Calculated properties

ZB indium(III) phosphide, vacancy–hydrogen complex (V_P–H_i), Q = +1, S = 1/2, point group ~Cs by PBEsol on HSE06 geometries (remark: this charge is never the stable one) -> spin population summed over all H atoms 0.09 electrons, spin population summed over all In atoms 0.55 electrons, spin population summed over all P atoms 0.36 electrons
HfO2 in Pca21, Sc on Hf's site next to interstitial H, charge -1, spin 1/2, about C1 symmetry by r²SCAN on HSE06 geometries (remark: this charge is never the stable one; the electron may be partly the host's own) -> spin population summed over all H atoms 0.25 electrons, spin population summed over all Hf atoms 0.42 electrons, spin population summed over all O atoms 0.33 electrons, spin population summed over all Sc atoms 0.01 electrons
ZrSiO4 in I41/amd, La on Zr's site next to interstitial H, charge +2, spin 1, about C1 symmetry by DFT-HSE06 (remark: the defect's images may have set the spin's place) -> spin population summed over all H atoms 0.00 electrons, spin population summed over all La atoms 0.01 electrons, spin population summed over all O atoms 2.06 electrons, spin population summed over all Si atoms -0.03 electrons, spin population summed over all Zr atoms -0.04 electrons